| formula | space group | system | theory | remark | top optical phonon [cm⁻¹] |
|---|---|---|---|---|---|
| VNi2Al | P4/mmm, No. 123 | (001) biaxial strain, ε = -2% | DFT-PBEsol | without LO-TO splitting | 338 |